Relaxed structures from a DFT study of Mg on Hf's site next to S on O's site in HfO2 (P21/c); at a 3-fold site of O

They can include metastable forms, forms that only their symmetry keeps from distorting, and reference structures, such as a clean host or a free molecule. Many lattices were held, and may come from another functional. Learned potentials proposed many of the starting structures, and made any amorphous part.

A supercell with the defect (31 Hf, 1 Mg, 63 O and 1 S atoms, charge +2), relaxed in r2SCAN:
96
Lattice="1.7293 0 -10.4475 9.3624 0 5.2101 -5.1136 -10.3633 0.0068" pbc="T T T"
O -1.138 -8.782 -9.573
Hf 0.367 -2.497 -9.384
S -1.466 -10.015 -8.657
O -0.763 -6.09 -8.624
O 1.058 -9.001 -7.925
O 1.047 -3.891 -7.946
O 1.6 -6.493 -7.725
O 1.437 -1.396 -7.681
O -1.593 -9.414 -7.162
O 3.378 -4.295 -7.02
Hf 5.09 -5.389 -6.752
Hf -0.023 -5.41 -6.738
Hf 5.24 -0.191 -6.62
Hf 2.231 -7.959 -6.29
Hf 7.281 -2.852 -6.345
Hf 2.179 -2.788 -6.323
O 3.92 -1.638 -6.104
O -1.22 -6.915 -6.03
O 3.921 -6.88 -6.038
O 5.642 -9.045 -5.396
O 0.675 -9.104 -5.289
O 0.617 -3.918 -5.328
O 5.704 -3.934 -5.34
O 6.256 -6.453 -5.107
O 1.097 -6.43 -5.113
O 1.107 -1.253 -5.089
O 6.269 -1.262 -5.119
O -2.117 -8.746 -4.533
O 2.933 -8.576 -4.378
O 7.993 -3.461 -4.432
O 2.928 -3.424 -4.421
Hf -0.451 -7.57 -4.145
Hf 4.658 -7.499 -4.116
Hf -0.461 -2.399 -4.136
Hf 4.656 -2.385 -4.144
Mg 5.62 -10.313 -3.896
Hf -3.347 -10.153 -3.68
Hf 1.81 -10.14 -3.674
Hf 6.865 -4.991 -3.692
Hf 1.733 -4.929 -3.691
O 8.75 -0.726 -3.549
O -1.654 -6.124 -3.38
O 3.469 -5.988 -3.428
O 3.475 -0.906 -3.381
O 0.198 -9.024 -2.721
O 0.152 -3.851 -2.705
O 5.3 -3.829 -2.724
O 5.202 -8.923 -2.603
O 0.688 -6.512 -2.503
O 5.785 -6.463 -2.505
O 0.672 -1.339 -2.523
O 5.821 -1.331 -2.533
O 2.47 -9.56 -1.761
O -2.592 -9.446 -1.823
O 2.485 -4.256 -1.766
O 7.623 -4.328 -1.818
Hf 4.176 -5.38 -1.55
Hf -0.891 -5.44 -1.508
Hf 4.239 -0.197 -1.543
Hf 9.338 -0.216 -1.451
Hf 1.339 -7.991 -1.106
Hf 6.358 -7.925 -1.072
Hf 6.466 -2.807 -1.124
Hf 1.272 -2.738 -1.056
O 8.175 -1.763 -0.851
O 3.069 -6.931 -0.832
O -2.083 -6.938 -0.727
O 2.972 -1.581 -0.664
O -0.229 -9.102 -0.103
O 4.863 -9.105 -0.059
O -0.235 -3.959 -0.092
O 4.846 -3.92 -0.117
O 0.064 -1.33 0.015
O 0.298 -6.425 0.103
O 5.366 -6.442 0.098
O 5.379 -1.266 0.068
O 2.045 -8.607 0.835
O 7.162 -3.478 0.798
O 2.03 -3.301 0.904
Hf 3.887 -2.502 0.986
Hf 3.777 -7.563 1.093
Hf -1.186 -7.48 1.111
Hf 0.886 -10.134 1.496
Hf 6.042 -5.005 1.538
Hf 0.929 -4.931 1.542
O 7.707 -0.866 1.742
O 2.654 -5.992 1.769
O 4.428 -9.048 2.496
O 4.467 -3.89 2.483
O 4.726 -1.351 2.618
O 4.924 -6.562 2.723
O 1.57 -9.548 3.43
O 6.738 -4.375 3.434
Hf 8.43 -0.245 3.633
Hf 5.517 -8.008 4.112
O 7.207 -1.769 4.319

A supercell with the defect (31 Hf, 1 Mg, 63 O and 1 S atoms, charge +2), relaxed in HSE06:
96
Lattice="1.7293 0 -10.4475 9.3624 0 5.2101 -5.1136 -10.3633 0.0068" pbc="T T T"
O -1.13 -8.792 -9.575
Hf 0.363 -2.498 -9.388
S -1.468 -10.002 -8.649
O -0.771 -6.101 -8.608
O 1.056 -3.893 -7.954
O 1.068 -9.007 -7.933
O 1.587 -6.494 -7.719
O 1.426 -1.398 -7.673
O -1.583 -9.395 -7.171
O 3.386 -4.28 -7.037
Hf 5.083 -5.39 -6.752
Hf -0.029 -5.41 -6.739
Hf 5.236 -0.192 -6.618
Hf 2.236 -7.96 -6.29
Hf 7.285 -2.856 -6.346
Hf 2.18 -2.788 -6.323
O 3.911 -1.626 -6.093
O -1.235 -6.894 -6.009
O 3.909 -6.862 -6.019
O 5.65 -9.044 -5.403
O 0.684 -9.103 -5.298
O 0.626 -3.916 -5.335
O 5.712 -3.931 -5.349
O 6.245 -6.455 -5.1
O 1.085 -6.432 -5.107
O 1.095 -1.252 -5.084
O 6.256 -1.261 -5.116
O -2.114 -8.752 -4.541
O 8.005 -3.482 -4.454
O 2.944 -8.593 -4.395
O 2.935 -3.436 -4.436
Hf -0.457 -7.57 -4.145
Hf 4.653 -7.499 -4.115
Hf -0.465 -2.399 -4.138
Hf 4.651 -2.384 -4.146
Mg 5.619 -10.314 -3.896
Hf -3.345 -10.152 -3.679
Hf 1.812 -10.139 -3.674
Hf 6.868 -4.992 -3.692
Hf 1.735 -4.928 -3.692
O 8.743 -0.739 -3.534
O -1.662 -6.139 -3.362
O 3.457 -6.004 -3.412
O 3.467 -0.916 -3.369
O 0.206 -9.027 -2.727
O 0.162 -3.853 -2.714
O 5.31 -3.829 -2.734
O 5.207 -8.919 -2.602
O 0.677 -6.512 -2.496
O 5.774 -6.458 -2.499
O 0.661 -1.339 -2.518
O 5.813 -1.33 -2.53
O 2.478 -9.546 -1.777
O -2.588 -9.437 -1.832
O 7.635 -4.309 -1.839
O 2.492 -4.244 -1.785
Hf 4.168 -5.38 -1.553
Hf -0.894 -5.443 -1.507
Hf 4.234 -0.198 -1.543
Hf 9.335 -0.216 -1.451
Hf 1.342 -7.993 -1.106
Hf 6.355 -7.92 -1.066
Hf 6.47 -2.806 -1.128
Hf 1.276 -2.74 -1.058
O 3.059 -6.915 -0.814
O 8.165 -1.748 -0.836
O -2.091 -6.929 -0.713
O 2.969 -1.577 -0.654
O -0.219 -9.102 -0.11
O 4.87 -9.103 -0.062
O -0.226 -3.958 -0.099
O 4.855 -3.918 -0.128
O 0.055 -1.338 0.016
O 0.286 -6.428 0.111
O 5.356 -6.446 0.106
O 5.372 -1.27 0.07
O 2.056 -8.625 0.817
O 7.172 -3.496 0.778
O 2.045 -3.326 0.88
Hf 3.892 -2.511 0.977
Hf 3.772 -7.564 1.094
Hf -1.192 -7.479 1.114
Hf 0.889 -10.133 1.493
Hf 6.051 -5.008 1.537
Hf 0.931 -4.931 1.543
O 2.641 -6.012 1.789
O 7.694 -0.885 1.759
O 4.437 -9.05 2.492
O 4.48 -3.896 2.473
O 4.707 -1.355 2.619
O 4.914 -6.563 2.732
O 1.583 -9.529 3.41
O 6.751 -4.361 3.415
Hf 8.424 -0.248 3.631
Hf 5.518 -8.008 4.111
O 7.19 -1.751 4.336

A supercell with the defect (31 Hf, 1 Mg, 63 O and 1 S atoms, charge +2), relaxed in PBEsol:
96
Lattice="1.7293 0 -10.4475 9.3624 0 5.2101 -5.1136 -10.3633 0.0068" pbc="T T T"
O -1.133 -8.784 -9.577
Hf 0.371 -2.495 -9.384
S -1.465 -10.018 -8.651
O -0.764 -6.089 -8.624
O 1.055 -9.003 -7.924
O 1.05 -3.891 -7.943
O 1.6 -6.495 -7.724
O 1.438 -1.399 -7.682
O -1.592 -9.414 -7.15
O 3.383 -4.293 -7.023
Hf 5.094 -5.394 -6.751
Hf -0.02 -5.415 -6.738
Hf 5.244 -0.196 -6.619
Hf 2.229 -7.964 -6.29
Hf 7.28 -2.856 -6.345
Hf 2.179 -2.794 -6.323
O 3.922 -1.641 -6.101
O -1.222 -6.913 -6.028
O 3.916 -6.876 -6.033
O 5.64 -9.04 -5.405
O 0.677 -9.105 -5.285
O 0.618 -3.919 -5.327
O 5.706 -3.935 -5.337
O 6.256 -6.451 -5.111
O 1.097 -6.429 -5.113
O 1.108 -1.253 -5.091
O 6.272 -1.263 -5.116
O -2.117 -8.74 -4.53
O 2.94 -8.582 -4.382
O 7.997 -3.463 -4.435
O 2.93 -3.424 -4.421
Hf -0.448 -7.564 -4.144
Hf 4.66 -7.492 -4.116
Hf -0.457 -2.395 -4.136
Hf 4.659 -2.379 -4.144
Mg 5.613 -10.306 -3.899
Hf -3.348 -10.148 -3.681
Hf 1.808 -10.137 -3.673
Hf 6.863 -4.986 -3.693
Hf 1.731 -4.924 -3.691
O 8.747 -0.73 -3.54
O -1.656 -6.122 -3.378
O 3.465 -5.991 -3.426
O 3.475 -0.903 -3.382
O 0.199 -9.024 -2.719
O 0.153 -3.85 -2.702
O 5.302 -3.828 -2.723
O 5.2 -8.916 -2.597
O 0.686 -6.514 -2.504
O 5.786 -6.46 -2.507
O 0.671 -1.341 -2.527
O 5.819 -1.332 -2.533
O 2.472 -9.56 -1.762
O -2.591 -9.448 -1.822
O 2.488 -4.257 -1.771
O 7.628 -4.326 -1.821
Hf 4.177 -5.386 -1.55
Hf -0.89 -5.447 -1.507
Hf 4.241 -0.202 -1.542
Hf 9.34 -0.221 -1.45
Hf 1.335 -7.997 -1.106
Hf 6.354 -7.926 -1.069
Hf 6.465 -2.812 -1.125
Hf 1.27 -2.746 -1.06
O 3.066 -6.931 -0.829
O 8.172 -1.762 -0.846
O -2.085 -6.939 -0.725
O 2.971 -1.585 -0.666
O -0.23 -9.102 -0.103
O 4.864 -9.106 -0.058
O -0.235 -3.96 -0.091
O 4.849 -3.922 -0.116
O 0.068 -1.331 0.011
O 0.298 -6.425 0.102
O 5.363 -6.44 0.096
O 5.377 -1.265 0.066
O 2.048 -8.609 0.832
O 7.165 -3.478 0.796
O 2.035 -3.307 0.896
Hf 3.891 -2.501 0.984
Hf 3.779 -7.559 1.093
Hf -1.185 -7.478 1.113
Hf 0.883 -10.131 1.495
Hf 6.041 -4.999 1.537
Hf 0.928 -4.928 1.542
O 7.703 -0.869 1.744
O 2.651 -5.997 1.774
O 4.43 -9.048 2.494
O 4.466 -3.891 2.484
O 4.731 -1.356 2.617
O 4.924 -6.563 2.72
O 1.572 -9.546 3.424
O 6.741 -4.373 3.432
Hf 8.432 -0.249 3.63
Hf 5.515 -8.013 4.11
O 7.205 -1.764 4.327

A supercell with the defect (31 Hf, 1 Mg, 63 O and 1 S atoms, charge +2), relaxed in RPBE:
96
Lattice="1.7293 0 -10.4475 9.3624 0 5.2101 -5.1136 -10.3633 0.0068" pbc="T T T"
O -1.147 -8.785 -9.565
Hf 0.376 -2.494 -9.38
S -1.457 -10.051 -8.667
O -0.749 -6.067 -8.653
O 1.041 -8.997 -7.917
O 1.035 -3.887 -7.934
O 1.62 -6.494 -7.734
O 1.457 -1.393 -7.691
O -1.617 -9.463 -7.151
O 3.362 -4.328 -6.987
Hf 5.098 -5.389 -6.751
Hf -0.018 -5.41 -6.738
Hf 5.246 -0.194 -6.621
Hf 2.228 -7.96 -6.29
Hf 2.181 -2.788 -6.323
Hf 7.28 -2.847 -6.341
O -1.192 -6.953 -6.066
O 3.944 -6.914 -6.075
O 3.941 -1.668 -6.13
O 5.632 -9.04 -5.397
O 0.664 -9.108 -5.278
O 0.604 -3.922 -5.317
O 5.693 -3.941 -5.326
O 1.114 -6.425 -5.119
O 6.274 -6.45 -5.114
O 1.124 -1.251 -5.098
O 6.289 -1.261 -5.12
O -2.122 -8.73 -4.518
O 2.911 -3.398 -4.391
O 7.973 -3.42 -4.392
O 2.914 -8.546 -4.346
Hf -0.445 -7.567 -4.146
Hf 4.661 -7.495 -4.117
Hf -0.456 -2.398 -4.134
Hf 4.662 -2.386 -4.143
Mg 5.623 -10.303 -3.896
Hf -3.348 -10.151 -3.68
Hf 1.81 -10.141 -3.671
Hf 6.865 -4.987 -3.69
Hf 1.73 -4.926 -3.687
O 8.761 -0.709 -3.57
O 3.489 -5.956 -3.456
O -1.638 -6.094 -3.41
O 3.492 -0.885 -3.405
O 0.188 -9.019 -2.714
O 0.138 -3.846 -2.693
O 5.286 -3.826 -2.708
O 5.191 -8.917 -2.597
O 0.702 -6.514 -2.51
O 5.801 -6.468 -2.513
O 0.687 -1.342 -2.53
O 5.833 -1.336 -2.537
O -2.598 -9.458 -1.81
O 7.601 -4.363 -1.779
O 2.452 -9.592 -1.727
O 2.469 -4.279 -1.728
Hf -0.89 -5.439 -1.508
Hf 4.182 -5.379 -1.546
Hf 4.246 -0.196 -1.544
Hf 9.343 -0.22 -1.45
Hf 1.338 -7.99 -1.106
Hf 6.363 -7.929 -1.077
Hf 6.461 -2.808 -1.117
Hf 1.267 -2.734 -1.053
O 3.092 -6.964 -0.864
O 8.197 -1.796 -0.88
O -2.069 -6.959 -0.749
O 2.974 -1.586 -0.677
O -0.24 -9.104 -0.098
O 4.854 -9.107 -0.053
O -0.245 -3.962 -0.084
O 4.827 -3.921 -0.101
O 0.082 -1.314 0.012
O 0.314 -6.419 0.095
O 5.384 -6.434 0.088
O 5.385 -1.261 0.065
O 7.142 -3.443 0.835
O 2.021 -8.565 0.875
O 1.994 -3.241 0.958
Hf 3.872 -2.487 0.999
Hf 3.781 -7.559 1.09
Hf -1.181 -7.481 1.108
Hf 0.884 -10.134 1.498
Hf 6.032 -4.998 1.54
Hf 0.933 -4.927 1.543
O 2.688 -5.944 1.726
O 7.732 -0.827 1.706
O 4.416 -9.044 2.501
O 4.45 -3.877 2.498
O 4.747 -1.347 2.613
O 4.939 -6.564 2.711
O 1.541 -9.588 3.466
O 6.714 -4.405 3.469
Hf 8.433 -0.24 3.632
Hf 5.516 -8.011 4.112
O 7.237 -1.803 4.284
